Computed values

SevenNet-l3i5 (machine-learned potential) run on rock-salt zirconium mononitride in Fm-3m, -0.8% uniaxial strain parallel to [001] (remark: without LO-TO splitting) finished: highest zone-center phonon frequency = 471 cm⁻¹
HSE03 run on LiV2O5 in Pmmn finished: largest spin moment on one atom = 0.405 μB
PET-OMat-S (machine-learned potential) run on Au3Sb4Sn2 in P-3m1 finished: lowest optical phonon at the zone centre (negative if imaginary) = 27.13 cm⁻¹
r²SCAN run on monoclinic Pd2Ni2SiGe3 in Pm finished: lattice constant a = 5.486 Å, lattice constant b = 3.483 Å, lattice constant c = 6.036 Å, density = 8.295 g/cm³, mean distance to the nearest neighbour = 2.379 Å, β of the conventional cell = 90.30 °
r2SCAN+rVV10 run on orthorhombic BaVO2S in Pmm2, AFM, alternating (100) planes finished: density of states within about 0.4 eV of the Fermi level = 0.379 states/eV per atom, largest spin moment on one atom = 0.806 μB
PBE run on orthorhombic ordered Sn1.5Ge2.5C in Imm2, (001)-plane biaxial strain: -1.5% (remark: doubtful: the k-mesh, or the interpolation on it, may be too coarse) finished: density of states within about 0.2 eV of the Fermi level = 0.167 states/eV per atom
PBE run on monoclinic MnNiSb6 in C2/m finished: net magnetic moment = 0.0 μB per atom
PBE run on V6BiSb in P-6m2, +1% biaxial strain in the (11-20) plane finished: strain normal to the (11-20) plane = -0.823 %
PET-MAD-S 1.6 (machine-learned potential) run on hexagonal copper gallium oxide in P63/mmc, fixed CuInO2 cell finished: lowest optical phonon at the zone centre (negative if imaginary) = 50.36 cm⁻¹
revTPSS run on trigonal NbMoN2 in P3m1 finished: density of states within about 0.2 eV of the Fermi level = 0.322 states/eV per atom
PBE run on orthorhombic Mn2IrCu in Pmmm, -2.4% uniaxial strain parallel to [100] finished: volume = 13 Å³ per atom
PBEsol run on trigonal BaSr2Ti3O9 in P-3m1, biaxially strained by +1% in the (0001) plane, cell otherwise fixed finished: hole mass (harmonic mean over directions) = 1.156 m_e, energy relative to the unstrained cell = 2.932 meV/atom, mean in-plane stress, positive in tension = 4.231 GPa
PET-MAD-S 1.6 (machine-learned potential) run on Ta2I in C2/m finished: lowest optical phonon at the zone centre (negative if imaginary) = 59.49 cm⁻¹
PBEsol run on hexagonal Mg14AlSb in P-6m2 finished: density of states within about 0.4 eV of the Fermi level = 0.404 states/eV per atom
rev-vdW-DF2 run on rhombohedral manganese phosphorus triselenide in R-3, [11-20]–[1-100] shear strain: +4.5% finished: net magnetic moment = 0.0 μB per atom
r²SCAN run on LuYZrTa in Pmm2, -2.25% biaxial strain in the (001) plane finished: volume = 24 Å³ per atom
PET-MAD-S 1.6 (machine-learned potential) run on monoclinic Ga2AlSbAs2 in Cm, (001)-plane biaxial strain: -2% finished: energy relative to the unstrained cell = 7.419 meV/atom, mean in-plane stress, positive in tension = -2.412 GPa
PBEsol run on tetragonal CdSnSe2 in P-4m2 finished: calculated smallest direct gap = 0.617 eV
PBE run on Pr5Cr2Sb in I4/mcm finished: formation energy = 0.0 eV per atom
PET-OMAD-S+D3(BJ) (machine-learned potential) run on trigonal ordered In0.5Ga0.5Se in P-3m1, (0001)-plane biaxial strain: -2.4% finished: volume = 24 Å³ per atom
MACE-MPA-0 (machine-learned potential) run on tetragonal Pb2TiTaO6 in P4/mmm finished: lowest optical phonon at the zone centre (negative if imaginary) = -36.24 cm⁻¹
PBEsol+D3(BJ) run on ε-indium monoselenide in P-6m2 finished: shear modulus (Hill average) = 19.05 GPa, Young's modulus (Hill average) = 49.28 GPa, elastic constant C11 = 68.61 GPa, elastic constant C12 = 28.23 GPa, elastic constant C13 = 25.00 GPa
PBE run on LaYAlGaO6 in R3, -1.5% biaxial strain in the (0001) plane finished: strain normal to the (0001) plane = 0.941 %
PBE run on tetragonal ScNb3Al12 in P4mm finished: formation energy = -0.4 eV per atom